First-principles data

Within SevenNet-l3i5 (machine-learned potential), Sr2PtH4 (space group I4/mmm) (ε_biax = +2% in the (001) plane) (remark: without LO-TO splitting) is found to have a top optical phonon of 2084 cm⁻¹.
Ag2SnPbBr6 (space group Cm) (+2% biaxial strain in the (001) plane, other dimensions held) was studied in DFT (r2SCAN) (remark: without LO-TO splitting), where its top optical phonon equals 155 cm⁻¹.
Within DFT (r2SCAN), NiSi2P3 (space group Imm2) (+1% axial strain in the [100] direction) (remark: without LO-TO splitting) is found to have a top optical phonon of 515 cm⁻¹.
PbGeTe4 (space group I422) (ε_biax = -0.5% in the (001) plane) was studied in DFT (LDA) (remark: without LO-TO splitting), where its top optical phonon equals 162 cm⁻¹.
Within DFT (PBEsol), Ca2Pd3In (space group R-3m) (remark: without LO-TO splitting) is found to have a top optical phonon of 246 cm⁻¹.
HfTiSe2Te2 (space group Pm) (ε_biax = +1% in the (100) plane) was studied in rVV10 (remark: without LO-TO splitting), where its top optical phonon equals 245 cm⁻¹.
B6C (space group R-3m) was studied in PET-OMat-S (machine-learned potential) (remark: without LO-TO splitting), where its top optical phonon equals 1118 cm⁻¹.
AgInSnTe3Se (space group P1) was studied in PBE0-1/3 (remark: without LO-TO splitting), where its top optical phonon equals 225 cm⁻¹.
Within DFT (PBEsol), Cu3PSe4 (space group P-43m) (+0.5% biaxial strain in the (001) plane) (remark: without LO-TO splitting) is found to have a top optical phonon of 307 cm⁻¹.
Within PET-OMAD-S (machine-learned potential), Ag3NbSe2Te2 (space group Cmm2) (remark: without LO-TO splitting) is found to have a top optical phonon of 279 cm⁻¹.
Within DFT (PBEsol), MgZrGa2 (space group P4/mmm) (remark: without LO-TO splitting) is found to have a top optical phonon of 304 cm⁻¹.
Within DFT (r2SCAN), In3Ga3P5As (space group P3m1) (remark: without LO-TO splitting) is found to have a top optical phonon of 375 cm⁻¹.
In4Al2N5Sb (space group P3m1) was studied in PET-MAD-S 1.6 (machine-learned potential) (remark: without LO-TO splitting), where its top optical phonon equals 781 cm⁻¹.
Within DFT (r2SCAN), tetrapalladium sulfide (space group P-421c) (+2.4% axial strain in the [100] direction) (remark: without LO-TO splitting) is found to have a top optical phonon of 308 cm⁻¹.
Within rev-vdW-DF2, LaCo2Ge2 (space group I4/mmm) (remark: without LO-TO splitting) is found to have a top optical phonon of 279 cm⁻¹.
MgGeSb2O8 (space group C2/m) was studied in DFT (PBEsol) (remark: without LO-TO splitting), where its top optical phonon equals 805 cm⁻¹.